Simulation summary

A two-dimensional structure of HfTeSe4 [C2/m, #12] (1 layer thick) was studied in r2SCAN+D3(BJ), where its E_vac − E_CBM equals 4.55 eV.